Simulation summary

C$_{10}$H$_{10}$Cl$_2$ (space group P2$_1$) | HSE | calculated smallest direct gap: 4.83 eV | calculated band gap with SOC: 4.65 eV
Mg$_{30}$ZnNiO$_{32}$ (magnesium zinc nickel oxide) (space group P4/mmm) | r2SCAN+U | μ_Ni: 1.69 μ_B
MgPtNpO6 (space group P-31c), 237Np Mössbauer spectrum | r²SCAN | isomeric shift of Np referred to NpAl$_2$: -59 mm/s
Pr$_3$Al$_4$Si$_6$ (praseodymium aluminum silicide) (space group P-3m1) | r²SCAN | average volume per atom: 21 Å³/atom